{"formula": "TiN", "sg": "Fm-3m", "case": "large monolayer island on the (100) surface, unreconstructed, Wulff shape at 0 K from the step along [010] and the step along [011]", "xc": "RPBE on rescaled PBEsol geometries", "remark": "the same calculation in r2SCAN+rVV10 missed its lab check", "ratio of the island's greatest width to its least": 1.41, "share of the island's perimeter (taken by the step along [010]) [%]": 100, "share of the island's perimeter (taken by the step along [011]) [%]": 0.0}
{"formula": "nickel monoaluminide (NiAl)", "sg": "Pm-3m", "case": "large two-dimensional adatom island on the (110) face, non-reconstructed, 0 K Wulff shape, step directions considered: [1-10], [1-11] and [001]", "xc": "LDA on rescaled PBEsol geometries", "remark": "the same calculation in r2SCAN+rVV10 missed its lab check", "ratio of the island's greatest width to its least": 1.53, "share of the island's perimeter (taken by the step along [1-10]) [%]": 45, "share of the island's perimeter (taken by the step along [1-11]) [%]": 1, "share of the island's perimeter (taken by the step along [001]) [%]": 53}
{"formula": "ruthenium monoaluminide (RuAl)", "sg": "Pm-3m", "case": "large monolayer island on the Al-ended (100) surface, no reconstruction, equilibrium shape at 0 K from the energies of steps running along [010] and [011]", "xc": "r2SCAN+rVV10 on rescaled PBEsol geometries", "remark": "this method missed its lab check", "ratio of the island's greatest width to its least": 1.09, "share of the island's perimeter (taken by the step along [010]) [%]": 48, "share of the island's perimeter (taken by the step along [011]) [%]": 52}
{"formula": "Cu", "sg": "Fm-3m", "case": "large monolayer island on the (111) surface, unreconstructed, Wulff shape at 0 K from the A step (close-packed, with a square microfacet), the B step (close-packed, with a triangular microfacet) and the open step along [11-2]", "xc": "LDA on rescaled PBEsol geometries", "remark": "the same calculation in r2SCAN+rVV10 missed its lab check", "ratio of the island's greatest width to its least": 1.15, "share of the island's perimeter (taken by the A step) [%]": 45, "share of the island's perimeter (taken by the B step) [%]": 52, "share of the island's perimeter (taken by the open step along [11-2]) [%]": 3}